Simulation summary

NbNiSi (Pnma), element: Ni by r2SCAN, harmonic => square root of the one-axis MSD of nickel atoms at 298 K calculated with the r²SCAN functional 0.068 Å